Calculated properties

r²SCAN predicts that V substituting for Ni in 2H-BaNiO3 [P63/mmc] (1 in 6) (remark: doubtful) has a substitution energy E_sub of -4.8 eV.